Simulation summary

BiSb<sub>3</sub>Te<sub>6</sub>, freestanding sheet
functional: DFT (PBEsol)
E<sub>vac</sub> − E<sub>VBM</sub>: 5.07 eV

InGaSe3 (space group R3c), (11-20) surface, 10.2 Å film
functional: DFT (PBE)
E<sub>vac</sub> − E<sub>VBM</sub>: 5.86 eV

CdSiN<sub>2</sub> (space group R3m), (11-20)-oriented surface, t<sub>film</sub> = 9.4 Å
functional: SCAN
E<sub>vac</sub> − E<sub>VBM</sub>: 5.15 eV

GaAl<sub>2</sub>Sb<sub>2</sub>As (space group Imm2), (100)-oriented surface, t<sub>film</sub> = 10.7 Å
functional: r2SCAN meta-GGA
E<sub>vac</sub> − E<sub>VBM</sub>: 5.15 eV

monoclinic In<sub>2</sub>Ge<sub>2</sub>O<sub>7</sub>, (110)-oriented surface, t<sub>film</sub> = 5.3 Å
functional: DFT (PBE)
E<sub>vac</sub> − E<sub>VBM</sub>: 7.41 eV

InAlP<sub>2</sub> (space group P3m1), (11-20)-oriented surface, t<sub>film</sub> = 10.0 Å
functional: HSE06@PBE
E<sub>vac</sub> − E<sub>VBM</sub>: 5.86 eV

AlF3, sheet
functional: r2SCAN meta-GGA
E<sub>vac</sub> − E<sub>VBM</sub>: 11.19 eV

TlAlPAs (space group P3m1), (11-20)-oriented surface, t<sub>film</sub> = 12.3 Å
functional: DFT (PBE)
E<sub>vac</sub> − E<sub>VBM</sub>: 4.80 eV